orthorhombic MgCoAs [Pnma], (110) surface, 5.0 Å thick
functional: PBEsol
specific surface energy: 1.41 J m⁻²

Cs2BaCd2Te4 [C2/m], (010) surface, 9.4 Å film
functional: PBEsol
ionisation energy: 3.81 eV

cubic Co2FeAl [Fm-3m], substitutional Cu on the Fe site (Cu_Fe), 1/8 substitution
functional: PET-OMat-S (machine-learned potential)
substitutional energy: 0.84 eV

orthorhombic Fe2Pt3 [Fdd2]
functional: HSEsol
calculated bandgap: 0.00 eV

monoclinic BaGaTaO5 [C2/c]
functional: PBEsol
hole effective mass mh* harmonically averaged over directions: 2.773 mₑ

orthorhombic BaPbHf2O6 [Imm2]
functional: HSE06
calculated bandgap: 4.90 eV

monoclinic Li2Ta5NbO16 [Pc]
functional: r2SCAN+rVV10
formation energy from the elements: -3.05 eV per atom

monoclinic Pb3TiO5 [P2_1], substitutional Ag on the Pb site (Ag_Pb) (site 2 of 3), with 8.33% silver
functional: PBEsol
calculated largest spacing between adjacent energy levels near the Fermi level: 2.093 eV
calculated HOMO-LUMO energy gap ΔEHL: 0.402 eV